Computed values

Formula & Space group & Method & Energy of formation [eV per atom] & expt. \\
\hline
Sn2Sb2Se5 & P-3m1 & HSE06+D3 & -0.35 & Sn2Sb2Se5 (phase not stated): formation enthalpy = -338.6 kJ/mol (298 K, EMF) \\
AlNbO3 & Pmn2_1 & DFT-r2SCAN & -2.90 & - \\
Mg4IrPd & I422 & revTPSS & -0.34 & - \\
KFeAlH6 & C2/m & r2SCAN+rVV10 & -0.21 & - \\
MgNi2Sc7ON7H2 & Pmmm & DFT-r2SCAN & -1.76 & - \\
CaPd2As2 & I4/mmm & DFT-r2SCAN & -0.81 & - \\
α-PbO2-type SnO2 & Pbcn & DFT-HSE06 & -1.67 & SnO2 (tetragonal, P42/mnm): formation enthalpy = -580.7 kJ/mol (298 K) \\
Mg2Si5O12 & Pmma & DFT-r2SCAN & -3.00 & - \\
Sc3O4 & Cmmm & DFT-r2SCAN & -3.53 & - \\
MgCdInAsSe2 & P3m1 & DFT-r2SCAN & -0.86 & - \\
NaAl4W3Re4O27 & Pc & DFT-r2SCAN & -2.31 & - \\
Ba4NiO5 & Immm & r2SCAN+U & -2.49 & - \\
CaHgTi2O6 & Pmc21 & DFT-r2SCAN & -2.78 & - \\
zinc iodate (Zn(IO3)2) & P2_1/c & r2SCAN+rVV10 & -0.65 & - \\
RbBaSnNbO6 & P63mc & DFT-r2SCAN & -2.52 & - \\
Mg3TeO6 & R-3 & DFT-r2SCAN & -2.34 & - \\
KNa2CaFe2(PO4)3 & C2/c & r2SCAN+U & -2.50 & - \\
Ti4Ta2O13 & Ima2 & r2SCANh & -3.21 & - \\
BaMg4SnSb2 & R-3m & DFT-HSE06 & -0.67 & - \\
Ge4SbAs7 & Pmc21 & r2SCAN+rVV10 & -0.05 & - \\
Ba2CeO4 & P-62m & DFT-r2SCAN & -3.23 & - \\
V3Cr3C & Fd-3m & DFT-r2SCAN & -0.09 & - \\
Mo5Si3Te3Se7S6 & Pm & r2SCAN+rVV10 & -0.64 & - \\
CsLiYTe3 & Cmcm & optB86b-vdW & -1.14 & - \\